{"compound": "Cr2WMoN4(11-20)", "space_group": "P-6m2", "system": "thickness t = 7.0 Å", "method": "r²SCAN", "remark": "doubtful: the cells may be in different spin or electronic states, so their differences needn't come from the stated change", "surface formation energy [J m⁻²]": 1.9}
{"compound": "HfZr2PtTe8", "space_group": "P3m1", "method": "vdW-DF-C09", "DOS near E_F (about ±0.4 eV) [states/eV per atom]": 0.280}
{"compound": "Y2Hf3Zn2", "space_group": "R3m", "system": "Hg substituting for Zn (next to 4 Hf, 4 Y and 3 Zn), 1 in 8", "method": "r²SCAN", "substitutional energy [eV]": 0.0}
{"compound": "MgZrSb(001)", "space_group": "I4/mmm", "system": "thickness t = 22.1 Å", "method": "r²SCAN", "DOS near E_F (about ±0.2 eV) [states/eV per atom]": 0.495}
{"compound": "GeS2 (germanium disulfide)", "space_group": "I-42d", "method": "r²SCAN", "unit-cell edge length a [Å]": 5.660, "lattice constant c [Å]": 9.032, "experiment": "a = 5.48, c = 9.14 Å (II)"}
{"compound": "MnFeHfSi2", "space_group": "I-4m2", "system": "neutral Hf_Fe, 25-atom supercell", "method": "PBEsol+DMFT", "largest lasting magnetic moment of any d shell in the paramagnetic regime [Bohr magnetons]": 2.303, "max. d-shell μ_inst [Bohr magnetons]": 2.762}
{"compound": "Li2NbF6(11-20)", "space_group": "P-31m", "system": "thickness t = 9.9 Å", "method": "HSE", "work function φ [eV]": 4.8}
{"compound": "CsAuZnTe2", "space_group": "Cmme", "method": "r²SCAN", "ΔH_f [eV atom⁻¹]": -0.7}